Simulation summary

compound, symmetry, case, experimental value, theory, remark, result
NaCl-type NdS, -, "ε = +2.4% along [001], all other strain components zero", -, DFT-PBEsol, -, N(E) within ~0.2 eV of E_F 1.757 states/eV per atom; ⟨v_F⟩ 1.469 10⁵ m/s; DOS spin polarization near E_F 85.97 %; highest spin magnetic moment among all atomic sites 3.727 Bohr magnetons
MoSnS4, P-6m2, -, -, optB88-vdW, -, wavenumber of the lowest-lying optical phonon at the Brillouin zone centre (negative if imaginary) -35.20 cm-1
ordered Al2S1.5Se1.5, P2/m, -0.75% [100] uniaxial strain, -, HSE06@PBE, -, "calculated direct gap E_g,dir 1.329 eV"
MgZnSc4O8, F-43m, -, -, DFT-PBEsol, -, electron band mass 0.56 m_e
WSSe, R3m, -, -, revTPSS, doubtful: it includes the strain energy of another functional's geometry, formation enthalpy -0.69 eV atom⁻¹
ordered ZnSe0.5Te0.5, R3m, -, "ZnSe0.5Te0.5 (alloy, F-43m): band gap 2.12 eV", HSE06@PBE, -, "calculated direct gap E_g,dir 1.234 eV"
Hf4Al2CN, P-3m1, -, -, WC, -, N(E) within ~0.2 eV of E_F 0.353 states/eV per atom
Rb2Pd3Te4, Fddd, +3% [100] uniaxial strain, -, MACE-MPA-0 (machine-learned potential), -, cell volume per atom 32.1 Å³/atom
Zr5Si3, I4/mcm, -, "Zr5Si3 (P63/mcm): band gap 0 eV (a metal, no gap)", DFT-PBE, -, calculated electronic band gap 0.00 eV
rock-salt PbSe, Fm-3m, "ε = -3% along [111], all other strain components zero", "unstrained PbSe (rocksalt, Fm-3m): smallest direct gap 0.29 eV (300 K)", HSE06@PBE, -, "calculated direct gap E_g,dir 0.633 eV"
SnSbCl, P3m1, at a pressure of 4 GPa, -, DFT (LDA), doubtful, N(E) within ~0.2 eV of E_F 0.346 states/eV per atom
ordered W0.5Mo0.5Si2, P2, "(001) in-plane biaxial strain of +3%, no out-of-plane cell relaxation", -, DFT-r2SCAN, doubtful: it includes the strain energy of another functional's geometry, strain energy E_s 25.13 meV/atom